formula, symmetry, case, method, remark, result
langasite-type La3Ga5SnO14, -, "Mg at the Ga position (Mg_Ga), site 3f at 0.76 0 0.5", r2SCAN with HSE06 band edges, "By its imaginary polar vibration the perfect crystal would distort at 0 K, and these numbers are for the undistorted form", (0/+1) level relative to the valence band maximum 0.81 eV; (0/+1) level's depth below the conduction band minimum 4.37 eV; (-1/0) level relative to the valence band maximum 1.11 eV; (-1/0) level's depth below the conduction band minimum 4.06 eV
neodymium hydroxysulfate, P21/c, "Cl at the O position (Cl_O), site 4e at 0.24 0.59 0.04, in the growth that favours it most", r2SCAN with HSE06 band edges, further charges may be stable, formation energy (E_F = E_g/2) 1.97 eV
magnesium niobate, P42/mnm, "(110) slab, terminated by 2 O over O", r²SCAN, -, "O surface-atom displacement along the outward normal, referenced to the slab center -0.04 Å"
calcium triphosphide, P-1, "(100) slab, terminated by a half-occupied layer of P over P", r²SCAN, -, workfunction 4.4 eV